BaSrLaTaO6 [R3] / MACE-MPA-0 (machine-learned potential) / formation energy: -3.25 eV/atom
ordered Mg0.6Hg0.4Se [R3m] / r²SCAN / formation energy: -0.97 eV/atom
ordered Mo1.5W0.5O3 [R3] / PBEsol / formation energy: -1.78 eV/atom
HfPtPd2 [P4/mmm] / SevenNet-0 (machine-learned potential) / formation energy: -0.97 eV/atom
Fr2GeCl4 [I4/mmm] / r²SCAN / formation energy: -1.68 eV/atom
VSb4 [C2/c] / rMS-RPBEl (remark: doubtful: it relaxed to a cell whose proportions differ from the given one's by over 8%) / formation energy: 0.02 eV/atom
SrPb3O4 [Pm] / r2SCAN+rVV10 / formation energy: -1.70 eV/atom
Ta2NbCN2 [Cm] / SG4 / formation energy: -0.97 eV/atom
Ta2V3Mn [R-3m] / r2SCAN+rVV10 / formation energy: -0.21 eV/atom
LiRh2NiC [P4/mmm] / rev-vdW-DF2 / formation energy: -0.07 eV/atom
CrMo3Ru2 [R-3m] / r²SCAN / formation energy: 0.34 eV/atom
Ga4As3Bi [P-43m] / PBEsol+D3(BJ) / formation energy: -0.13 eV/atom
CaY2Te3 [P-3m1] / vdW-DF-C09 / formation energy: -1.55 eV/atom
InAl3BiAs3 [Pm] / AM05 (remark: doubtful: it includes the strain energy of another functional's geometry) / formation energy: -0.19 eV/atom
InAl2P2Bi [Cm] / PBEsol / formation energy: -0.21 eV/atom
MgGa2SeSTe2 [P1] / r²SCAN / formation energy: -0.79 eV/atom
NaPdPS4 [I4/mcm] / MACE-MPA-0 (machine-learned potential) / formation energy: -0.58 eV/atom
Bi4S4I3Cl [P3m1] / HSE06+D3(BJ) / formation energy: -0.66 eV/atom
Mg2Zn2S3Se [R3m] / HSE06 / formation energy: -1.24 eV/atom
RbRhS2 [P-3m1] / vdW-DF-cx / formation energy: -0.98 eV/atom
K2LiSb [R3m] / PBEsol / formation energy: -0.44 eV/atom
CuRh2Al4 [Cmmm] / r²SCAN / formation energy: -0.75 eV/atom
PSCl [P3m1] / RPA@r2SCAN (remark: doubtful: it includes the strain energy of another functional's geometry) / formation energy: -0.15 eV/atom
BeS [P42/mnm] / HSE06 (remark: doubtful: it includes the strain energy of another functional's geometry) / formation energy: -1.14 eV/atom [experimental value: BeS (zincblende, F-43m): formation enthalpy = -56 kcal/mol (298.15 K, solution calorimetry)]
ZrSeS [Cm] / SCAN+rVV10 / formation energy: -1.68 eV/atom
ScPd5P [P4/mmm] / r2SCAN+D3(BJ) / formation energy: -0.83 eV/atom
Nb2Mo [I4/mmm] / r2SCAN+SOC / formation energy: -0.10 eV/atom
BaRuPb2O6 [R-3] / SevenNet-l3i5 (machine-learned potential) / formation energy: -1.33 eV/atom
RbVN2 [Fd-3m] / PBEsol / formation energy: -0.85 eV/atom
Eu3Mg2Cu2P4 [P-3m1] / PBEsol / formation energy: -0.98 eV/atom
MgYAu2Hg2 [P-3m1] / PET-OMAD-S (machine-learned potential) / formation energy: -0.51 eV/atom
ordered In0.5Ga0.5Sb [R3m] / LDA (remark: doubtful: it includes the strain energy of another functional's geometry) / formation energy: -0.08 eV/atom